Computed values

Formula  Symmetry  System  Method  Remark  Result
Cu (copper)  Fm-3m, no. 225  ordered alloy formed by replacing 1 out of every 16 Cu atoms with Hf, neutral Cu15Hf cell of symmetry Im-3m, in tension along [110], other stresses relaxed  RPBE  -  Cauchy stress at 1% tensile strain 0.91 GPa; Cauchy stress at 2.5% tensile strain 2.06 GPa; Cauchy stress at 5% tensile strain 3.08 GPa; Cauchy stress at 6.2% tensile strain 3.22 GPa; Cauchy stress at 7.5% tensile strain 3.18 GPa; Cauchy stress at 10% tensile strain 2.10 GPa
amorphous In-Ga oxide (In:Ga = 2:1)  -  In atom (bonded to 6 O; 2.40 Å from the defect) at interstitial H (charge +1; as a hydroxyl; nearest metals In at 2.4 Å, In at 2.4 Å, In at 2.7 Å, Ga at 2.7 Å and Ga at 2.9 Å)  LAK on r2SCAN geometries  such values missed their lab check, which had only other elements; a learned potential made the glass  ¹¹⁵In quadrupolar coupling constant C_Q 205 MHz
Ag_Al in NiAl(100) (Al-terminated, top-plane site)  -  -  r2SCAN+rVV10 on rescaled rev-vdW-DF2 geometries  the same calculation in rev-vdW-DF2 missed its lab check on pure metals; the clean slab may be magnetic  formation energy of substitutional Ag on the Al site (referenced to the elemental solids) 0.19 eV
In-Zn-O in the amorphous phase (In:Zn at. ratio 1:1)  -  O atom (bonded to 2 In and 2 Zn; 2.65 Å from the defect) at an O vacancy with one H 3.4 Å away (charge -1; as H on metal; the missing O was bonded to 3 In and 1 Zn; the metals nearest to the vacant site are Zn at 1.6 Å, In at 1.9 Å, In at 1.9 Å, In at 2.8 Å and In at 3.4 Å)  HSE06 on r2SCAN geometries  such values missed their lab check; a learned potential made the glass; it may ionize in a larger cell; metals trap two of the electrons, and in HSE06 such forms are almost never as stable as charge +1  ¹⁷O NMR quadrupolar coupling parameter C_Q 2.22 MHz
m-zirconia  -  Zr-site Pd (Pd_Zr), charge -1, spin 1/2, about C1 symmetry, nucleus: Zr with 7 O at 2.00 to 2.32 Å, 3.94 Å from the atom with the most spin  r2SCAN on HSE06 geometries  hardly checked against measurements for such a metal; the isotropic part is numerically unsure by about 3 MHz; the isotropic part lacks core polarization; in a test radical the isotropic part was over 25% off the all-electron value  isotropic ⁹¹Zr HFCC -4.71 MHz
baddeleyite-type hafnium oxide  -  W-Zr pair (W_Hf–Zr_Hf), charge 0, spin 1, about C1 symmetry, nucleus: Hf with 7 O at 2.04 to 2.25 Å, 3.41 Å from the atom with the most spin  hybrid DFT (HSE06)  -  atomic spin population (Voronoi partitioning) 0.005 electrons; Nd↑ − Nd↓ in the atom's PAW sphere 0.004 electrons
3C-silicon carbide  -  C-site Be (Be_C), neutral, 2 unpaired electrons  HSE06 (partly with r2SCAN force constants) + T-matrix  not checked against measurements; leaves out scattering by the defect's spin or reorientation; from a small supercell, whose images affect the defect strongly  ν_res, lowest resonant scattering frequency of phonons, sharp or broad, from phase shifts 4.8 THz
SiI3 adsorbate on a Mo/Si-terminated (110) slab of tetragonal MoSi2  -  -  rev-vdW-DF2  this method missed its lab check  reaction energy to form it from the gases HI, SiH4 and H2 -4.96 eV
aqueous cleavage of the Si-O bond of Si(OH)2-O in the ring Si(OH)2O(SiH2O)3 (a cluster model of SiO2) by HF with HCl  -  3 further explicit waters, etchant at 1 mol/L, its parts already together, associative path  PBE0-D3(BJ)/SMD//B3LYP-D4  this method missed its lab check  Gibbs free energy of the reactant complex relative to the separated reactants at 25 °C 16.6 kJ mol⁻¹; G_rel of the 1st TS (Si–F formation with 3-fold H transfer, 25 °C, separated reactants as reference) 59.8 kJ mol⁻¹; Gibbs free energy of the first intermediate (adduct) relative to the separated reactants at 25 °C 24.6 kJ mol⁻¹; Gibbs energy ΔG of transition state 2 (transfer of hydrogen) relative to the infinitely separated reactants at 25 °C 60.0 kJ mol⁻¹; ΔG of the second intermediate vs. separated reactants (adduct, 25 °C) 49.6 kJ mol⁻¹; ΔG(INT3, adduct) vs. separated reactants at 25 °C 47.4 kJ mol⁻¹
α-cristobalite SiO2(101) with 4.9 single silanols per nm²  -  band of the torsion of OH bonded to Si (mixed with the bend of MoH bonded to two N and O; the 2nd highest in wavenumber of 3 such; one mode per cell) at the reacting site after the step O-Mo(NMe2)3* → O-MoH(NMe2)2* + MeN=CH2 (earlier: Mo(NMe2)4 binds at O-H and loses NMe2 as HNMe2), 1.6 nm² cell  DFT-PBEsol  not checked against measurements; the product may have lower forms; rough, from few k-points  IIR per cell (in-plane, x + y) 17 km/mol
cubic Ni3Si (trinickel silicide)  Pm-3m, no. 221  one extra Si atom, having taken the site of one Ni, which it pushed off  r2SCAN + dilute-defect thermodynamics  not checked against measurements; may not be converged with the cell's size  E_f,eff (low T, stoichiometric composition) 4.42 eV
As2Se3 glass  -  reaction As-Se + HF → As-F + H-Se of one molecule with one As-Se bond, at one 2.41 Å bond picked for a low transition state, with the attacked As bonded to 3 Se, and the leaving Se to 2 As at an angle of 89° to the bond  rev-vdW-DF2 on r2SCAN+rVV10 geometries  not checked against measurements; a learned potential made the glass  energy of the pre-reaction complex relative to the gas-phase molecule and the bare glass -0.43 eV
bromellite (beryllium oxide)  -  O-site B (B_O), charge -3, no free-carrier scattering, 1e20 defects/cm³, averaged over directions  HSE06 (partly with r2SCAN force constants) + T-matrix and Boltzmann transport  the same calculation in r2SCAN missed its lab check on dopants that give free carriers; the defect's scattering is probably a little low  reduction in lattice thermal conductivity at 300 K 62 %; increase in thermal resistivity at 300 K 4.2 m K/kW
a single Mo adatom on Al(111) under 1.5% of biaxial tension  -  -  transition-state theory on PBEsol with r2SCAN+rVV10's prefactor  not checked against measurements; functionals disagree on its spin  Γ_hop per path in the easiest direction at 25 °C 22000 s⁻¹; Γ_hop per path in the easiest direction at 100 °C 980000 s⁻¹; Γ_hop per path in the easiest direction at 250 °C 7.4e+07 s⁻¹; Γ_hop per path in the easiest direction at 400 °C 8.2e+08 s⁻¹
amorphous Ga-Zn oxide (Ga:Zn = 5:1)  -  Zn atom (bonded to 4 O at 1.92 to 1.99 Å), defect-free, quenched sample 6  r2SCAN with semicore states  such values missed their lab check; a learned potential made the glass  ⁶⁷Zn quadrupolar coupling constant C_Q -15.2 MHz
protolytic elimination of HCl from GeCl3I + HI to form GeCl2I2 in the gas phase  -  -  PBE0-D3(BJ)//ωB97X-D3(BJ)  -  298 K reaction enthalpy -12.0 kJ mol⁻¹
Ga-Zn-O in the amorphous phase (Ga:Zn at. ratio 1:1)  -  Zn atom (bonded to 5 O; 3.46 Å from the defect) at an O vacancy holding one H (charge -1; as H on metal; the missing O was bonded to 2 Ga and 1 Zn; nearest metals Zn at 1.7 Å, Ga at 1.7 Å, Ga at 2.1 Å, Zn at 3.4 Å and Ga at 3.5 Å)  LAK on r2SCAN geometries  such values missed their lab check; a learned potential made the glass; metals trap two of the electrons  ⁶⁷Zn quadrupolar coupling constant C_Q 19.2 MHz
cleavage of the Si-H bond of SiH2(CH3)-H (a cluster model of hydrogen-rich SiC or SiCO) by OH⁻ in aqueous solution  -  3 further explicit waters, etchant at 1 mol/L, associative path  LC-ωPBE-D3(BJ)/SMD//B3LYP-D4  this method missed its lab check  Δ‡G at 25 °C (greatest increase from the reactants or any preceding local minimum) 71.6 kJ mol⁻¹; per-bond log10 TST rate (rate in s⁻¹) for 1 M etchant at T = 25 °C 0.2
interstitial H near the interface of orthorhombic Hf0.5Zr0.5O2(100) on amorphous Al2O3  -  3.5 Å into the amorphous Al2O3 from interface 1, bonded to 1 O at charge +1, bonded to 2 Al at charge -1, Fermi level at the VBM of orthorhombic Hf0.5Zr0.5O2, against H2 molecules  HISS  one site in one model; its depth differs with its charge; not checked against measurements  ΔHf (q = +1) -3.90 eV
the gas-phase reaction La(Me-amd)3 + H2O → La(OH)(Me-amd)2 + HMe-amd  -  Me-amd: N,N'-dimethylacetamidinato  transition-state theory on ωB97M(2)//PBE0-D3(BJ)  not checked against measurements; the saddle lies below the separated products; the reactants first form a complex; the barrier from the reactants' complex may be much higher  decadic logarithm of the rate per molecule (s⁻¹) at T = 400 °C with 100 Pa of the co-reactant 6.1
Si (001) (2×1 phase, H-capped elsewhere)  -  band of the Ge-B stretch of BH2 bonded to Ge and Si (mixed with the Si-B stretch of BH2 bonded to Ge and Si; one mode per cell) at the reacting site after the step B2H6(g) → BH3* + BH3(g) (at the two atoms of one dimer (bare Si and bare Ge)), 2.4 nm² cell  DFT-PBEsol  the product may have lower forms  harmonic frequency 501 cm^-1
cluster of 6 Au atoms on a single layer of 1T-SnS2  -  lowest form found, unreacted with the surface  rev-vdW-DF2  the same calculation in r2SCAN+rVV10 missed its lab check; rests on an intact structure that is metastable against reacting with the surface  average adatom–adatom binding energy per atom of the cluster, isolated-adatom reference (positive = attractive) 0.76 eV; dissociation energy for loss of one atom as an isolated adatom 0.83 eV
GeS2 glass  -  reaction Ge-S + HBr → Ge-Br + H-S of one molecule with one Ge-S bond, at one 2.35 Å bond picked for a low transition state, with the attacked Ge bonded to 2 S, and the leaving S to 2 Ge at an angle of 83° to the bond  PBE0-D3(BJ) on r2SCAN+rVV10 geometries  the same calculation in r2SCAN+rVV10 missed its lab check on reaction energies; a learned potential made the glass  energy of the product minus that of the free molecule plus the empty glass -0.94 eV
second intermediate formed during Si–N scission of SiF3-NHSiH3 (Si3N4 cluster model) by aqueous HF  -  1 further explicit water, etchant at 1 mol/L, associative path; at this point: adduct  B3LYP-D4/C-PCM  -  Si–N_LG distance (LG: leaving group) 1.928 Å
post-reaction adduct of Cu(acetylacetonate)2 + BCl3 → Cu(acetylacetonate)Cl + BCl2OC(CH3)(CHC(CH3)(O)) in the gas phase  -  doublet; acac: acetylacetonate  PW6B95-D3(BJ)//ωB97X-D3(BJ)  not checked against measurements  enthalpy relative to the separated reactants at 298 K -131.9 kJ mol⁻¹
Ti(CH3)Cl3(ads) → Ti(CH3)Cl2(ads) + Cl(ads) on Al3Ti(110)  -  -  non-spin-polarized r2SCAN+rVV10//rev-vdW-DF2  the same calculation in rev-vdW-DF2 missed its lab check; these minima needn't be the lowest  forward barrier height from the neighboring reactant-side minimum to the saddle point 0.620 eV; reverse activation energy relative to the adjacent product-side local minimum 0.014 eV
amorphous In-Ga-Zn-O (In:Ga:Zn = 2:3:1)  -  Ga atom (bonded to 5 O; 3.75 Å from the defect) at an O vacancy (charge +2; the missing O was bonded to 1 In and 2 Ga; nearest metals In at 2.0 Å, Ga at 2.3 Å, Ga at 2.5 Å, Ga at 3.5 Å and Ga at 3.7 Å)  DFT (r2SCAN)  such values missed their lab check; a learned potential made the glass; includes a lasting rearrangement of the glass  ⁷¹Ga NMR quadrupolar coupling parameter C_Q 29.1 MHz; EFG asymmetry parameter η 0.41
WOCl4⁺ + THF + 2 e⁻ channel of gas-phase electron-impact ionization of WOCl4(thf)  -  thf: tetrahydrofuran  PBE0-D3(BJ)//ωB97X-D3(BJ)  not checked against measurements  thermodynamic threshold energy at 0 K 11.07 eV
c-boron nitride  -  native N interstitial (N_i), net spin 2 μB at charge +1 and 1 μB at charge 0  DD-r2SCAN  -  mass-weighted displacement ΔQ between charge states +1 and 0 0.67 amu^½ Å; max. atomic displacement, +1/0 0.07 Å
hydroxylated wurtzite ZnO(0001), with 5.6 bridging OH per nm²  -  band of the bend of OH bonded to three Zn (the higher in wavenumber of 2 such; 4 modes per cell) at the reacting site before the step O-H* + HfCl4 → O-HfCl3* + HCl, 1.1 nm² cell  r2SCAN+rVV10  such values missed their lab check in r2SCAN+rVV10; the slab has an unscreened polarization field  harmonic band position averaged over modes with intensities as weights 590 cm^-1; ν̃_harm with H replaced by ²H 442 cm^-1
Si0.5Ge0.5(100)-(2×1), with one Cl on each dimer atom  -  etch step Cl(g) → Cl (on its neighbour Si), with none of the surface's bonds parted (the first reaction of Cl• near the Si-Si back bond of (*GeCl)(*Si)2SiCl), near the site: one Si atom starts bonded to Si at 2.35, Ge at 2.38, Ge at 2.40, Ge at 2.40 Å, 1.22 nm² cell  r2SCAN+rVV10  this method missed its lab check on barriers; another bond may react more easily; its electronic state is in doubt; one random arrangement of the alloy; semilocal DFT tends to lower or remove radicals' barriers; the etchant has already bound at the start; the saddle may be that of another motion; without the halogen atom's spin-orbit coupling  ETS − E_separated reactants -1.55 eV
bare W(110) surface  -  ordered monolayer of the carboxylic acid C12H22O2 (R-COOH → RCOO* + ½ H2, R = undec-10-enyl), 4.72 molecules per nm², 1 per cell  optB88-vdW on rev-vdW-DF2 geometries  not checked against measurements; noisy by about 0.05 eV  work function of the unfunctionalized surface 5.07 eV